Ag2Hg2P2Se7S (P1) was studied in PBEsol+D3(BJ) (remark: doubtful: it includes the strain energy of another functional's geometry), where its mixing energy relative to AgHgPS4 and AgHgPSe4 in the Pc structure equals 3.067 meV/atom.